Computed values

LiIrGaAl (F-43m) by r2SCAN meta-GGA => volume 13.6 Å^3/atom
Cd4Ti5N4 (P-3m1) by r2SCAN meta-GGA => theoretical density 7.08 g/cc, E$_{hull}$ (compound itself excluded from the hull) 23 meV per atom, cohesive energy (E$_{coh}$) 4.85 eV per atom, DOS at E$_{F}$ 0.48 per eV per atom